Simulation summary

We ran PET-MAD-S 1.6 (machine-learned potential) on tetragonal Ta₃Hf₂C₅ (space group #139) (remark: without LO-TO splitting) and found that its highest Γ-point phonon frequency is 608 cm^-1.